Calculated properties

r²SCAN predicts that SnPb5C4Ge2 (P1) has an average distance d_avg from Sn to the 2 nearest atoms of 2.228 Å.